DFT results

r²SCAN+rVV10 gives TaNb2WTe8 in Imm2 a D(E) averaged from about 0.4 eV below to about 0.4 eV above EF of 0.617 states/eV per atom. DFT-PBEsol predicts that Sr2V3O8 in C2/m, no. 12 has a D(E) averaged from about 0.4 eV below to about 0.4 eV above EF of 0.476 states/eV per atom, a DOS spin polarization near EF of 95.37 % and a largest on-site spin moment of 1.031 μB. DFT-PBEsol predicts that Ca7In3O2 in Cmmm, no. 65 has a D(E) averaged from about 0.4 eV below to about 0.4 eV above EF of 0.351 states/eV per atom. DFT-PBEsol predicts that Sn3As2Se6 in P-31m, no. 162 (on the lattice of Sn3Sb2Se6) has a D(E) averaged from about 0.4 eV below to about 0.4 eV above EF of 0.191 states/eV per atom. DFT-HSE06 predicts that Ti2ZrMoS8 in P2/m, no. 10 (-1.5% uniaxial strain along [100]) has a D(E) averaged from about 0.4 eV below to about 0.4 eV above EF of 0.103 states/eV per atom, a DOS spin polarization near EF of 76.32 % and a largest on-site spin moment of 1.478 μB. DFT-r2SCAN predicts that Hf5NbAl2C4 in P3m1, no. 156 has a D(E) averaged from about 0.4 eV below to about 0.4 eV above EF of 0.261 states/eV per atom. DFT-r2SCAN gives Mn3AuN in P-4m2, no. 115 (-1.5% biaxial strain in the (110) plane) a D(E) averaged from about 0.4 eV below to about 0.4 eV above EF of 0.419 states/eV per atom, a largest on-site spin moment of 3.788 μB, an energy relative to the unstrained structure of 4.959 meV/atom and a ⟨σ∥⟩ (tension positive) of -3.910 GPa. DFT-r2SCAN gives La2CuO4 in Cmce (+3% uniaxial strain along [010]) a D(E) averaged from about 0.4 eV below to about 0.4 eV above EF of 0.131 states/eV per atom, an energy relative to the unstrained structure of 6.856 meV/atom and a uniaxial tensile stress (negative in compression) of 5.493 GPa.